Calculated properties

r2SCAN+U run on betaII-Li2ZnSiO4 finished: hydrostatic piezoelectric coefficient = 0.1 pC/N, least principal strain coefficient in a field along the polar axis = -4.0 pC/N, largest piezoelectric shear coefficient = 9.52 pC/N, largest coupling of a shear thickness vibration = 8.3 %
r2SCAN run on CdAlAsSe (Pca21, No. 29) finished: hydrostatic piezoelectric coefficient = 0.8 pC/N, least principal strain coefficient in a field along the polar axis = -1.44 pC/N, largest piezoelectric shear coefficient = 4.7 pC/N, largest coupling of a shear thickness vibration = 0.5 %
r2SCAN run on MgS (F-43m) finished: hydrostatic piezoelectric coefficient = 0.0 pC/N, largest piezoelectric shear coefficient = 9.4 pC/N, largest coupling of a shear thickness vibration = 4.9 %, sensing figure of a clamped film = 5.4 GV/m
r2SCAN run on InAl3N4 (Cm) finished: hydrostatic piezoelectric coefficient = 0.4 pC/N, largest piezoelectric shear coefficient = 7.1 pC/N, largest coupling of a shear thickness vibration = 6.4 %
r2SCAN run on ScGa3N4 (Cm, No. 8) finished: hydrostatic piezoelectric coefficient = 0.6 pC/N, largest piezoelectric shear coefficient = 8.3 pC/N, largest coupling of a shear thickness vibration = 5.2 %
r2SCAN run on AgCu2PS4 (Pmn21, No. 31) finished: hydrostatic piezoelectric coefficient = 0.3 pC/N, least principal strain coefficient in a field along the polar axis = -2.54 pC/N, largest piezoelectric shear coefficient = 5.6 pC/N, largest coupling of a shear thickness vibration = 1.3 %
r2SCAN run on CuZn2InS4 (Pmn21) finished: hydrostatic piezoelectric coefficient = 0.7 pC/N, least principal strain coefficient in a field along the polar axis = -2.08 pC/N, largest piezoelectric shear coefficient = 5.2 pC/N, largest coupling of a shear thickness vibration = 1.1 %
r2SCAN run on Li11TiSb5 (Cm, No. 8) finished: hydrostatic piezoelectric coefficient = 4.2 pC/N, largest piezoelectric shear coefficient = 11.4 pC/N, largest coupling of a shear thickness vibration = 1.5 %
r2SCAN run on La4Ga6O15 (Ima2, No. 46) finished: hydrostatic piezoelectric coefficient = 1.0 pC/N, least principal strain coefficient in a field along the polar axis = -0.5 pC/N, largest piezoelectric shear coefficient = 25.8 pC/N, largest coupling of a shear thickness vibration = 9.29 %
r2SCAN run on LaZrSbO6 (P312, No. 149) finished: hydrostatic piezoelectric coefficient = 0.0 pC/N, largest piezoelectric shear coefficient = 5.4 pC/N, largest coupling of a shear thickness vibration = 0.7 %
r2SCAN run on SbB3O6 (C2, No. 5) finished: hydrostatic piezoelectric coefficient = 12.5 pC/N, least principal strain coefficient in a field along the polar axis = -3.5 pC/N, largest piezoelectric shear coefficient = 26.8 pC/N, largest coupling of a shear thickness vibration = 15.7 %, sensing figure of a clamped film = 5.08 GV/m
r2SCAN run on chalcopyrite CuAlTe2 finished: hydrostatic piezoelectric coefficient = 0.0 pC/N, largest piezoelectric shear coefficient = 1.3 pC/N, largest coupling of a shear thickness vibration = 0.1 %, sensing figure of a clamped film = 0.5 GV/m
r2SCAN run on wurtsalt ZnZrN2 (P3m1, No. 156) finished: hydrostatic piezoelectric coefficient = 0.7 pC/N, least principal strain coefficient in a field along the polar axis = -0.42 pC/N, largest piezoelectric shear coefficient = 23.5 pC/N, largest coupling of a shear thickness vibration = 8.5 %
r2SCAN run on zinc-blende BePo finished: hydrostatic piezoelectric coefficient = 0.0 pC/N, largest piezoelectric shear coefficient = 7.3 pC/N, largest coupling of a shear thickness vibration = 2.6 %, sensing figure of a clamped film = 3.6 GV/m
r2SCAN run on La2Bi4O9 (C2) finished: hydrostatic piezoelectric coefficient = 6.2 pC/N, least principal strain coefficient in a field along the polar axis = -2.5 pC/N, largest piezoelectric shear coefficient = 56.4 pC/N, largest coupling of a shear thickness vibration = 16.6 %
r2SCAN+rVV10 run on Na3ErI6 (C2) finished: hydrostatic piezoelectric coefficient = 0.0 pC/N, least principal strain coefficient in a field along the polar axis = -1.95 pC/N, largest piezoelectric shear coefficient = 5.2 pC/N, largest coupling of a shear thickness vibration = 0.3 %
r2SCAN run on Mg2VN3 (Cmc21, No. 36) finished: hydrostatic piezoelectric coefficient = 8.5 pC/N, least principal strain coefficient in a field along the polar axis = -13.8 pC/N, largest piezoelectric shear coefficient = 36.5 pC/N, largest coupling of a shear thickness vibration = 21.9 %
r2SCAN+rVV10 run on Na2ZnGeO4 (Pc, No. 7) finished: hydrostatic piezoelectric coefficient = 5.6 pC/N, largest piezoelectric shear coefficient = 30.6 pC/N, largest coupling of a shear thickness vibration = 26.6 %
r2SCAN run on orthorhombic Cu2ZnSiS4 finished: hydrostatic piezoelectric coefficient = 0.3 pC/N, least principal strain coefficient in a field along the polar axis = -1.24 pC/N, largest piezoelectric shear coefficient = 2.7 pC/N, largest coupling of a shear thickness vibration = 0.5 %
r2SCAN run on Sc2TiO5 (Amm2, No. 38) finished: hydrostatic piezoelectric coefficient = 2.9 pC/N, least principal strain coefficient in a field along the polar axis = -0.37 pC/N, largest piezoelectric shear coefficient = 6.7 pC/N, largest coupling of a shear thickness vibration = 0.9 %
r2SCAN run on MgTe (F-43m) finished: hydrostatic piezoelectric coefficient = 0.0 pC/N, largest piezoelectric shear coefficient = 6.3 pC/N, largest coupling of a shear thickness vibration = 1.2 %, sensing figure of a clamped film = 1.92 GV/m
r2SCAN+rVV10 run on sulvanite-type Cu3TaTe4 finished: hydrostatic piezoelectric coefficient = 0.0 pC/N, largest piezoelectric shear coefficient = 3.72 pC/N, largest coupling of a shear thickness vibration = 0.4 %